Q: What does r²SCAN give for a (100) surface slab of InBi (thickness ~10 Å, Sb replacing the outermost Bi atoms)?
A: The DOS within ~0.2 eV of EF is 0.293 states/eV per atom.

Q: What does LDA give for a 2D sheet of monoclinic ordered SnSSe₀.₅Te₀.₅ (space group Cm, #8) (1 monolayer)?
A: The DOS within ~0.2 eV of EF is 0.212 states/eV per atom.

Q: What does GGA-PBEsol give for monoclinic TiMoGe₂Si₂(100) (space group C2, #5) (8.4 Å thick film)?
A: The DOS within ~0.2 eV of EF is 0.552 states/eV per atom.

Q: What does GGA-PBEsol give for RuB2 (space group Pmmn)?
A: The DOS within ~0.2 eV of EF is 0.216 states/eV per atom.

Q: What does GGA-PBEsol give for the (100) surface of TaSiAs (space group P4/nmm) (5.2 Å film)?
A: The DOS within ~0.2 eV of EF is 0.861 states/eV per atom.

Q: What does GGA-PBEsol give for AuCu3-type ScIn₃ (remark: doubtful)?
A: The DOS within ~0.2 eV of EF is 0.513 states/eV per atom and the ⟨vF⟩ is 5.769 10⁵ m/s.

Q: What does GGA-PBE give for tetragonal Mn₂CdSi(110) (space group P4/mmm, #123) (7.7 Å thick film)?
A: The DOS within ~0.2 eV of EF is 0.739 states/eV per atom, the degree of spin polarisation around EF is -20.32 % and the largest atomic spin magnetic moment is 2.785 μ_B.

Task: estimate the GGA-PBEsol result for trigonal NiZnInBi (space group P3m1, #156).
Answer: DOS within ~0.2 eV of EF 0.393 states/eV per atom and ⟨vF⟩ 8.166 10⁵ m/s

Task: estimate the LDA result for orthorhombic ordered NiGe₀.₅Si₀.₅(110) (space group Pmm2, #25) (9.0 Å thick film).
Answer: DOS within ~0.2 eV of EF 0.290 states/eV per atom

Q: What does GGA-PBE give for hexagonal TaW₂N₃(101̄0) (space group P6̄2c, #190) (8.7 Å thick film)?
A: The DOS within ~0.2 eV of EF is 0.516 states/eV per atom.

Q: What does GGA-PBE give for monoclinic PdPTe(010) (space group Cm, #8) (9.1 Å thick film)?
A: The DOS within ~0.2 eV of EF is 0.441 states/eV per atom.

Task: estimate the GGA-PBE result for the (110) surface of NbPt2 (space group Immm) (9.1 Å film).
Answer: DOS within ~0.2 eV of EF 0.823 states/eV per atom